DFT-HSE06 run on an O vacancy with added N near the interface of amorphous Al2O3 on amorphous InGa3Zn2O8, 0.8 Å into the amorphous InGa3Zn2O8 from interface 2 (remark: one site in one model; shallow levels aren't counted; includes a wider rearrangement of the stack) finished: stable charge state at the a-InGa3Zn2O8 VBM = 4 e, equilibrium charge state at E_F = E_C in a-InGa3Zn2O8 = -1 e
HISS run on V_O + N near the interface of a-HfO2 on a-InGa3Zn2O8, 0.7 Å into the amorphous InGa3Zn2O8 from interface 1 (remark: one site in one model; shallow levels aren't counted; includes a wider rearrangement of the stack) finished: stable charge state at the a-InGa3Zn2O8 VBM = 4 e, equilibrium charge state at E_F = E_C in a-InGa3Zn2O8 = -1 e